Q: What does RPBE give for Mo3WO12 [No. 229] (remark: doubtful: it includes the strain energy of another functional's geometry)?
A: The energy of mixing from WO3 and MoO3 in the Pm-3m structure is 1.174 meV/atom.